{"formula": "4H-SiC", "sg": "P6_3mc", "case": "(B_Si–C_i) defect complex, 4H polytype, charge 0, spin 1/2, on the hexagonal site of Si, about Cs symmetry, nucleus: C with 1 C at 1.52 Å and 3 Si at 1.84 to 1.94 Å, 1.52 Å from the atom with the most spin", "xc": "PBEsol on HSE06 geometries", "isotropic ¹³C hyperfine coupling a [MHz]": -15.9, "axial ¹³C hyperfine coupling b (A∥ = a + 2b) [MHz]": -1.38, "net spin on the atom (in its Voronoi cell) [electrons]": 0.022}
{"formula": "C", "sg": "Fd-3m", "case": "interstitial C, charge -1, spin 1/2, about C2v symmetry, nucleus: C with 3 C at 1.30 to 1.40 Å, part of the defect, 1.3 Å from the atom with the most spin", "xc": "r²SCAN on HSE06 geometries", "remark": "in a test radical the isotropic part was over 25% off the all-electron value", "isotropic ¹³C hyperfine coupling a [MHz]": -29.6, "axial ¹³C hyperfine coupling b (A∥ = a + 2b) [MHz]": -2.46}